Computed values

r2SCAN+rVV10 run on bulk ScF3 [Pm-3m], etch reaction ScF3(s) + CF3COOH(g) → ScF2(CF3COO)(g) + HF(g) finished: overall reaction energy per atom removed = 3.40 eV
r2SCAN+rVV10 run on SnF4(001), reaction Sn* + 4 F* + 4 C2H6(g) → Sn vacancy + Sn(C2H5)4(g) + 4 HF(g) at a top Sn atom (originally bonded to 6 F), 1.65 nm² cell (remark: this method missed its lab check on which materials etch) finished: overall reaction energy per atom removed = 8.05 eV
HSE06-D3(BJ)//r2SCAN+rVV10 run on CaF₂ (111) surface, reaction Ca* + 2 F* + 2 HNMe2(g) → Ca vacancy + Ca(NMe2)2(g) + 2 HF(g) at a top Ca atom (originally bonded to 7 F), 1.52 nm² cell (remark: r2SCAN+rVV10 missed its lab check on which materials etch) finished: overall reaction energy per atom removed = 9.69 eV